Simulation summary

GeO₁₂Si₂Sn₃ (P2, #3), at a pressure of 2.5 GPa / DFT (PBE) (remark: without LO-TO splitting) / ω_max(Γ): 988 cm^-1